{"formula": "MoP", "sg": "P-6m2", "case": "interstitial B, most stable site, B next to 3 P and 6 Mo, B taken from α-rhombohedral B", "xc": "PBEsol on rescaled r2SCAN geometries", "remark": "not checked against measurements", "energy of solution ΔE_sol (ZPE not included) [eV]": 2.31}
{"formula": "ZrSi2", "sg": "Cmcm, no. 63", "case": "Ir interstitial", "xc": "optB86b-vdW on r2SCAN geometries", "remark": "not checked against measurements", "Ir defect formation energy (reference: elemental bulk Ir) [eV]": -0.82}
{"formula": "TaN", "sg": "P-62m, no. 189", "case": "Pt incorporated on the N sublattice, element-rich limits at μi = μi(pure element) or where a vacancy formation energy reaches zero, other compounds neglected", "xc": "optB86b-vdW on r2SCAN geometries", "remark": "not checked against measurements; may not be converged with the cell's size", "heat of solution of bulk platinum at the Ta-rich limit [eV]": 5.03, "heat of solution of bulk platinum at the N-rich limit [eV]": 7.71}
{"formula": "NbC", "sg": "Fm-3m, no. 225", "case": "Si incorporated on the C sublattice", "xc": "r²SCAN", "remark": "not checked against measurements", "defect formation energy of dissolved Si, carbon chemical potential from diamond, Si from its bulk [eV]": 3.37}